Formula	Space group	Case	Functional	Remark	Result
trigonal YGeRuO6	P-31c, trigonal	-	r²SCAN	-	E_f -2.15 eV atom⁻¹
CsScS2	C2/c	(130) surface	r²SCAN	-	specific surface energy 0.16 J m-2
orthorhombic Rh2PdSi3	Pnma, orthorhombic	-	r²SCAN	-	theoretical band gap E_g 0.00 eV
monoclinic Li9Al13Cr6O30	P2/m, monoclinic	-	r²SCAN+U	-	net spin moment 0.00 μ_B/atom
W2Al4Si	C2/m	-	r²SCAN	-	crystal density 8.23 g cm⁻³; cohesive energy (E_coh) 5.16 eV atom⁻¹; density of states at the Fermi level 0.039 per eV per atom
rhombohedral MnVO2	R-3m, rhombohedral	-	r²SCAN+U	-	E_f -2.05 eV atom⁻¹
orthorhombic NiFeHfO5	Pna2_1, orthorhombic	-	r²SCAN+U	-	volume 11.0 Å³ per atom
CsBi2VO6	P21/m	-	G0W0 with spin-orbit coupling	-	theoretical band gap E_g 4.21 eV
monoclinic V12Cu12Si11	C2/c, monoclinic	spin polarization neglected	r²SCAN	-	volume 12.4 Å³ per atom
Cu3MoO3	P4mm	-	r²SCAN	-	net spin moment 0.00 μ_B/atom
Ba8V7O22	C2/m	-	r²SCAN+U	the magnetic order is undecided	net spin moment 0.19 μ_B/atom
Hf5Ni7Cu5Al3	R3m	-	GGA-PBEsol	-	volume 13.6 Å³ per atom
tetragonal BaLaFe4As4	P4/mmm, tetragonal	-	r²SCAN	-	E_f -0.70 eV atom⁻¹
triclinic NiVTeS3	P-1, triclinic	-	r²SCAN+rVV10	-	E_f -0.65 eV atom⁻¹
triclinic WZn3As4	P-1, triclinic	-	r²SCAN+rVV10	-	volume 18.2 Å³ per atom
NaY4Co5C5	P42/m	double counting: fixed, bands: r2scan, kelvin: 600	r²SCAN+DMFT at 600 K with a fixed double counting	-	magnetic-ion contribution to the states at the poorer edge of the DMFT gap (0 if there is no gap or a wide band sets it) 0.00 %
orthorhombic ordered Mg0.5Zn0.5Se	Pna2_1, orthorhombic	-	HSE	-	volume 24.8 Å³ per atom
orthorhombic Be2SiON2	Pmc2_1, orthorhombic	-	HSE	-	theoretical band gap E_g 6.73 eV
Sc2GaVN2	P63/mmc	(10-14) surface	r²SCAN	-	specific surface energy 1.61 J m-2
LaMn2SnBi5	P4/mmm	-	r²SCAN+rVV10	-	E_f -0.03 eV atom⁻¹
orthorhombic Ti5Mn4SnH4	Cmmm, orthorhombic	-	r²SCAN	-	crystal density 5.65 g cm⁻³; cohesive energy (E_coh) 3.81 eV atom⁻¹; density of states at the Fermi level 0.323 per eV per atom
La2NiInO6	P21/c	-	r²SCAN+U	-	maximum local moment m_max 1.09 μ_B; J_s 0.09 T; energy change from FM to the most stable non-FM ordering 11 meV per magnetic atom
monoclinic NaCaNi2Ti8N12	C2/m, monoclinic	-	r²SCAN	the magnetic order is undecided	net spin moment 0.06 μ_B/atom
trigonal ScRuN	P3, trigonal	-	r²SCAN	-	net spin moment 0.00 μ_B/atom
triclinic Ag2CuSO3F4	P1, triclinic	start: HSE06	spin-polarised G0W0@HSE06 (with r²SCAN+U's spin-orbit coupling added)	-	G0W0(HSE06) quasiparticle gap including SOC 5.42 eV; conduction band edge spin splitting (HSE06+G0W0 with SOC) 0.00 eV; HSE06+G0W0+SOC energy of the lowest empty d level relative to the conduction band minimum 0.48 eV
rhombohedral Pa2AsS	R-3m, rhombohedral	-	r²SCAN	-	modulus of rigidity 51 GPa; elastic modulus 134 GPa
tetragonal ordered Cs2SbI0.5Br0.5Cl5	P4/mmm, tetragonal	-	HSEsol	-	theoretical band gap E_g 0.79 eV
cubic CaMg7Si4	P-43m, cubic	-	r²SCAN	-	theoretical band gap E_g 0.67 eV
rhombohedral LiMgHfNbO6	R3, rhombohedral	-	G0W0 with the Bethe-Salpeter equation (from r²SCAN)	-	energy of the lowest-lying direct excitonic state at the G₀W₀+BSE level 4.93 eV; theoretical binding energy of the exciton associated with the optical gap 1.14 eV
monoclinic Sc6Mn3Ni6RuGa2 (10-1) surface	C2/m, monoclinic	-	r²SCAN	-	specific surface energy 1.86 J m-2
monoclinic Ru2InSb5	Pc, monoclinic	-	r²SCAN+rVV10	-	crystal density 8.43 g cm⁻³; decomposition energy (negative if stable) 58 meV/atom; cohesive energy (E_coh) 3.97 eV atom⁻¹; density of states at the Fermi level 0.15 per eV per atom
tetragonal SrAu4S3	I4/m, tetragonal	-	r²SCAN	-	volume 27.0 Å³ per atom